MEAM (force field) run on V2Ni intermetallic (Fmmm), +2% (010) biaxial strain (remark: doubtful: it relaxed to a cell whose proportions differ from the given one's by over 8%) finished: energy relative to the unstrained cell = 11.07 meV/atom, mean in-plane stress, positive in tension = 6.617 GPa
PBEsol run on FeZnP2O7 (P1) finished: lowest optical phonon at the zone centre (negative if imaginary) = 77.75 cm⁻¹
TM run on Ti3Mo2Pt (P4/mmm), at 2 GPa finished: density of states within about 0.2 eV of the Fermi level = 0.990 states/eV per atom
TASK run on CsSbS2 (R-3m) finished: hole mass (harmonic mean over directions) = 0.906 m_e
HSE06 run on Mg5Be3S6Se2 (P3m1) (remark: without LO-TO splitting) finished: highest zone-center phonon = 633 cm-1
r2SCAN run on magnesium cadmium zinc oxide MgCd2Zn3O6 (P3m1) finished: electron effective mass = 0.16 m_e
r2SCAN run on LaAgZnGa2 (I-4m2) finished: density of states within about 0.2 eV of the Fermi level = 0.364 states/eV per atom
PBEsol run on Ir3In intermetallic (I4/mmm) finished: bulk modulus = 282 GPa
r2SCAN+rVV10+SOC run on WNbSe2Te2 (P3m1) finished: calculated band gap = 0.00 eV
PBEsol run on Zn5BeSSe5 (Pm), at 1.5 GPa finished: lowest optical phonon at the zone centre (negative if imaginary) = 47.93 cm⁻¹, mean electronic relative permittivity = 6.939, long-wavelength refractive index (mean over directions) = 2.634
PBEsol run on ScZrAl (P4/nmm) finished: resistivity times mean free path, ρλ (in the basal plane) = 14.76 10⁻¹⁶ Ω m², resistivity times mean free path, ρλ (along c) = 51.56 10⁻¹⁶ Ω m², Poisson's ratio (Hill average) = 0.274, longitudinal speed of sound in a polycrystal = 5.799 km/s, transverse speed of sound in a polycrystal = 3.237 km/s, elastic Debye temperature = 393.2 K
r2SCAN run on hafnium oxide HfO2 (P42/nmc), -2.4% (100) biaxial strain finished: energy relative to the unstrained cell = 13.15 meV/atom, mean in-plane stress, positive in tension = -8.324 GPa
PBEsol run on TiGeO4 (P2/c) finished: lowest optical phonon at the zone centre (negative if imaginary) = 161.7 cm⁻¹, mean lattice thermal conductivity at 300 K = 9.705 W/(m K), mean lattice thermal conductivity at 300 K with a single isotope of each element = 9.796 W/(m K)
PET-MAD-S 1.6 (machine-learned potential) run on zinc mercury telluride ZnHg2Te3 (I-4m2) finished: formation energy = -0.33 eV/atom
HISS run on As2Se3 (C2/m), +1.5% [100] uniaxial strain finished: calculated smallest direct gap = 1.370 eV [measured: unstrained As2Se3 (phase not stated): smallest direct gap = 2.0 eV (single crystal, 300 K, optical absorption)]
PBEsol run on Sn3Ge2Si (Imm2) finished: shear modulus (Hill average) = 33.31 GPa, Young's modulus (Hill average) = 83.20 GPa, Poisson's ratio (Hill average) = 0.249, Vickers hardness (empirical estimate) = 5.030 GPa, longitudinal speed of sound in a polycrystal = 4.351 km/s, transverse speed of sound in a polycrystal = 2.516 km/s
PBEsol run on CaMgAgEu (F-43m) (remark: not the ground state; without LO-TO splitting) finished: highest zone-center phonon = 203 cm-1
PET-OMat-S (machine-learned potential) run on lithium aluminum selenide LiAlSe2 (R-3m) (remark: without LO-TO splitting) finished: highest zone-center phonon = 395 cm-1
optB86b-vdW run on AlIn2GaTe2SeS (Cm) finished: hole mass (harmonic mean over directions) = 0.419 m_e
sX-LDA run on InBa2O3Cl (P4/nmm) finished: calculated band gap = 3.11 eV
SevenNet-0 (machine-learned potential) run on ordered Ta0.5Nb0.5Ru2Cu (I4/mmm) finished: elastic constant C44 = 25.00 GPa, Poisson's ratio (Hill average) = 0.448, longitudinal speed of sound in a polycrystal = 4.835 km/s, transverse speed of sound in a polycrystal = 1.487 km/s, elastic Debye temperature = 206.5 K
r2SCAN+rVV10 run on scandium nickel silicide Sc2Ni2Si (Immm) finished: density of states within about 0.2 eV of the Fermi level = 0.723 states/eV per atom
HSE06 run on BaZnCuSi (R3m) finished: calculated band gap = 0.00 eV
LDA run on ordered Ta3ZnAl0.5In1.5 (I4mm) finished: density of states within about 0.4 eV of the Fermi level = 0.436 states/eV per atom
PBEsol run on palladium silver oxide PdAgO2 (Pmmm) finished: volume = 13.4 Å³/atom
TPSSh run on hexagonal CdSe, -1.5% [11-20] uniaxial strain finished: calculated band gap = 1.36 eV [measured: unstrained CdSe (P63mc): band gap = 1.7 eV (bulk)]
PBEsol run on half-Heusler PtTiGe, +2% [111] uniaxial strain finished: energy relative to the unstrained cell = 4.351 meV/atom, uniaxial stress, positive in tension = 4.257 GPa
OFR2 run on strontium platinum arsenide SrPtAs2 (P2/m) finished: formation energy = -0.86 eV/atom
GAM run on Be2CdZnSe4 (P3m1) finished: calculated smallest direct gap = 1.254 eV
BEEF-vdW run on Hg2Zn2Se3Te (Cm) (remark: without LO-TO splitting) finished: highest zone-center phonon = 194 cm-1
vdW-DF-cx run on NaIrS2 (P63/mmc) finished: volume = 18.1 Å³/atom
r2SCAN run on CaBi2ZrO6 (R3), at 6 GPa finished: static dielectric constant = 37.7